First-principles data

Calculations on a vacancy on the O sublattice in α-quartz germanium dioxide in P3121, trigonal (M_tot = 0 μ_B at q = +2, M_tot = 1 μ_B at q = +1) with HSE (remark: one charge is never the lowest (negative U)) yield an ε(2+/+) − Ev of 3.22 eV and an Ec − ε(2+/+) of 2.37 eV.